Computed values

With hybrid DFT (HSE06), we obtain for ordered GaAs0.5Sb0.5 in P1, #1 a theoretical widest gap in the density of states around E_F of 0.800 eV and a theoretical energy gap between occupied and unoccupied states of 0.800 eV. When GaAs0.5Sb0.5 (alloy, F-43m) is measured, the band gap is 0.81 eV.

With HSE06@PBE, we obtain for the (0001) surface of alpha-Ga2O3 (4.5 Å thin film) a theoretical E_g (direct) of 4.035 eV. Experimentally, bulk Ga2O3 (α (corundum), R-3c) has a smallest direct gap of 5.3 eV.

Calculations on the neutral C interstitial in Ni6In2BiSb in P-6m2, #187 (30-atom supercell, referenced to the pure elements) with mBEEF (remark: doubtful: it includes the strain energy of another functional's geometry) yield a formation enthalpy of 1.11 eV.

Calculations on ordered In0.5Ga0.5P0.5As0.5 in Pmm2, #25 with DFT (r2SCAN) yield a cell parameter a of 4.066 angstrom, a b-axis lattice constant of 4.081 angstrom and a lattice constant c of 11.64 angstrom.

With DFT (r2SCAN), we obtain for the (311) surface of Ag (12.2 Å thin film) a DOS near E_F (about ±0.2 eV) of 0.248 states/eV per atom.

Calculations on a Ge dopant on an Al site (next to 4 As) in Ga2Al4As5Sb in R3, #146 (on 1 of 16 sublattice sites) with r²SCAN+D3(BJ)-ATM (remark: doubtful) yield a total spin magnetic moment of the cell of 0.480 μ_B and a largest local spin magnetic moment μ_spin of 0.062 μ_B.

With DFT (PBEsol), we obtain for Pd5Zn6 in C2/m (remark: doubtful: it relaxed to a cell whose proportions differ from the given one's by over 8%) an atomic volume of 14.4 Å3/atom.

Calculations on the (010) surface of MnAlSi in Pnma, #62 (6.0 Å thin film) with PET-OMat-S (machine-learned potential) yield an E_surf of 2.27 J m-2.

Calculations on a Br dopant on a P site in MnP-type WP in Pnma, #62 (on 1 of 16 sublattice sites) with hybrid DFT (HSE06) yield a substitutional energy of 4.43 eV.

Calculations on V6NiPt3 in Amm2, #38 with DFT (r2SCAN) yield a mean separation ⟨d⟩ between platinum and its 12 closest neighbors of 2.675 angstrom.

With hybrid DFT (HSE06), we obtain for Cs4AuCuAs2 in C2/m, #12 a theoretical widest gap in the density of states around E_F of 1.562 eV and a theoretical energy gap between occupied and unoccupied states of 1.562 eV.

Calculations on ordered Mg0.5Cd0.5S0.5Se0.5 in Pmn2_1, #31 with DFT (PBEsol) yield a theoretical bandgap energy of 1.40 eV.

Calculations on ilmenite-type ZnGeO3 in R-3, #148 with HISS yield a theoretical widest gap in the density of states around E_F of 5.829 eV and a theoretical energy gap between occupied and unoccupied states of 5.829 eV.

With DFT (PBEsol), we obtain for Cs5Hg19 in I4/m, #87 a DOS near E_F (about ±0.4 eV) of 0.410 states/eV per atom.

With DFT (PBEsol), we obtain for the (11-20) surface of Hf2InN in R3m, #160 (8.0 Å thin film) a WF of 3.53 eV.

Calculations on the (11-20) surface of Ba3Au in R-3m (11.5 Å film) with DFT (PBEsol) yield a WF of 2.48 eV.

Calculations on V4Pd in Fmmm with MEAM (force field) yield a frequency of the lowest Γ-point optical mode (negative values denote imaginary frequencies) of 79.18 cm⁻¹.

Calculations on the (010) surface of CaY5Se6 in C2/m, #12 (18.1 Å thin film) with DFT (r2SCAN) yield a theoretical bandgap energy of 0.00 eV.

Calculations on the (110) surface of MoAl4 in I4/m (9.3 Å film) with DFT (r2SCAN) yield a WF of 4.11 eV.

Calculations on a Cr dopant on a Ta site in Ta2GaC MAX phase (on 1 of 16 sublattice sites) with DFT (PBEsol) yield a DOS near E_F (about ±0.4 eV) of 0.392 states/eV per atom.

With PBEsol+DMFT, we obtain for a Lu dopant on a Ti site in gamma-TiAl in P4/mmm, #123 (on 1 of 16 sublattice sites) a largest long-lived d-shell local moment in the paramagnetic state of 0.357 μ_B and a maximum instantaneous local moment of a d shell of 1.674 μ_B.

With r²SCAN+rVV10, we obtain for a substitutional Pd impurity in hcp Ni in P6_3/mmc, #194 (on 1 of 36 sublattice sites) (remark: doubtful: it includes the strain energy of another functional's geometry) a substitutional energy of 0.28 eV.

Calculations on Ba2Ag4Sn2SeS5Te2 in P1 with DFT (PBEsol) yield a mass density of 5.569 g cm⁻³, an avg. NN distance r_NN of 2.572 angstrom, a cell parameter a of 7.045 angstrom, a b-axis lattice constant of 7.367 angstrom, a lattice constant c of 8.289 angstrom and a mean separation ⟨d⟩ between selenium and its 2 closest neighbors of 2.534 angstrom.

With N12, we obtain for Cd substituting for Al in Pt2Al in Pnma (1 in 8) a DOS near E_F (about ±0.4 eV) of 0.376 states/eV per atom.

Calculations on the (010) surface of PtNi2Cu3 in Cm, #8 (7.8 Å thin film) with DFT (PBEsol) yield a DOS near E_F (about ±0.2 eV) of 1.046 states/eV per atom, a spin polarisation of the electronic states near the Fermi level of -51.18 % and a largest local spin magnetic moment μ_spin of 0.661 μ_B.

Calculations on Sr2B4SnPbS12 in P-1, #2 with SevenNet-l3i5+D3(BJ) (machine-learned potential) yield a G_VRH of 12.49 GPa, a VRH-averaged elastic modulus E of 33.36 GPa, a highest phonon frequency at q = 0 for the cell used in the calculation of 914.8 cm⁻¹, a ΔH_mix relative to SrB2PbS6 (R-3) and SrB2SnS6 (R-3) of -5.309 meV per atom, a Poisson's ratio ν_H in the Hill approximation of 0.336 and a v_L (polycrystal) of 3.828 km s⁻¹.

Calculations on the (001) surface of Co2PtNi8 in C2/m, #12 (16.1 Å thin film) with EAM (force field) yield an E_surf of 2.25 J m-2.

Calculations on the (100) surface of KAuO2 in Cmcm, #63 (4.3 Å thin film) with hybrid DFT (HSE06) yield an avg. NN distance r_NN of 2.127 angstrom, a slab thickness d between the centres of the outermost atoms of 2.374 angstrom and a shortest interatomic contact of 1.982 angstrom.

Calculations on the (001) surface of Co2Cu2Al in I4/mmm, #139 (7.1 Å thin film) with hybrid DFT (HSE06) (remark: doubtful: the run may have ended in a false, metastable or unconverged electronic or spin state) yield a WF of 4.50 eV.

Calculations on a Ca dopant on a Ba site in BaMnAl3 in Pm-3m, #221 (on 1 of 8 sublattice sites) with PET-MAD-S 1.6 (machine-learned potential) yield a substitutional energy of 0.13 eV.

With r²SCAN+rVV10, we obtain for the (100) surface of MgAg2Cu in I-4m2, #119 (3.9 Å thin film) (remark: doubtful) a WF of 4.03 eV.

With TM, we obtain for In3Au4Sb3Bi2 in Cm a DOS near E_F (about ±0.4 eV) of 0.371 states/eV per atom.